DFT results

According to r²SCAN+rVV10, wz-AlN:B,Y with 12.5% B and 12.5% Y as percentages of all cation sites (fully relaxed, single Al36B6Y6N48 SQS) (remark: this method missed its lab check) has an εxx^∞ (x ⊥ c) of 4.73 and an εzz^∞ (z ∥ c) of 4.83.